## Cd3 Pb1 S4 [Pm, #6], under biaxial strain of +2.25% in the (001) plane
r2SCAN results
mean atomic volume: 27.5 A^3/atom

## Al1 Ni6 Tl3 Y2 [C2/m, #12], under biaxial strain of +1% in the (100) plane
r2SCAN results
maximum first-shell bond length around thallium: 2.878 Å
lattice strain Δd/d0 of the (100) planes: -1.239 %

## W3Ag2Ni [P4/mmm]
HSE03 results
remark: without LO-TO splitting
ω_max(Γ): 203 1/cm

## ordered Sn0.25Si0.75O2 [C2, #5], under biaxial strain of +4.5% in the (001) plane
rigid-ion Morse (force field) results
mean in-plane stress (negative in compression): 0.983 GPa